Calculated properties

Tc₂Ca₂Sr₃BaO₁₂ (P4̄)
functional: MS1
DOS near E_F (about ±0.4 eV): 0.541 states/eV per atom